Computed values

Task: estimate the hybrid DFT (HSE06) result for MgPb3S2Se2 (No. 166).
Answer: atomic volume 25.6 Å³ per atom

Q: What does r2SCAN+D3(BJ) give for the point defect Ti_{In} (site 2 of 2) in monoclinic indium vanadate (No. 12) (1 in 4)?
A: The total spin magnetic moment of the cell is 1 μ_B and the largest on-site spin moment is 0.405 μ_B.

Task: estimate the DFT (r2SCAN) result for Co4W2Si3Ge (No. 38).
Answer: near-Fermi-level density of states (DOS, window half-width ≈ 0.4 eV) 0.659 states/eV per atom, Hill shear modulus 80.99 GPa, isotropic Young's modulus in the Voigt–Reuss–Hill (VRH) scheme 217.6 GPa, ΔE_mix vs. I4/mmm Co2WSi2 and I4/mmm Co2WGe2 0.801 meV per atom, νH 0.343 and longitudinal wave velocity of the polycrystalline aggregate 5.776 km s⁻¹

Task: estimate the DFT (r2SCAN) result for Y5RhPd4 (No. 123).
Answer: cell parameter a 3.486 Å, c lattice constant 17.37 Å, calculated density 7.654 g cm⁻³, average nearest-neighbor distance ⟨dNN⟩ 3.010 Å and shortest interatomic distance 2.982 Å

Q: What does GAM give for Cs2ZnSnTe3Se (Cm)?
A: The atomic volume is 41.6 Å³ per atom.

Q: What does DFT (r2SCAN) give for the point defect Cd_{Ga} (site 1 of 3) in Ca2IrPd3Ga4 (No. 21) (1 in 12)?
A: The cell parameter a is 5.989 Å, the cell length b is 6.020 Å, the c lattice constant is 10.42 Å, the average bond length at the dopant site (4 nearest neighbors) is 2.683 Å and the relative variation of the volume per atom is 1.192 %.

Q: What does DFT (r2SCAN) give for the (110) surface of SrYO (C2/m) (7.8 Å film) (remark: doubtful: the cells may differ in a second way, such as a distortion that only some of them made, so their differences needn't come from the stated change)?
A: The surface energy is 0.64 J/m2.

Task: estimate the DFT (r2SCAN) result for the point defect V_{W}[0] in TiW2 (No. 227) (24-atom cell).
Answer: near-Fermi-level density of states (DOS, window half-width ≈ 0.4 eV) 0.719 states/eV per atom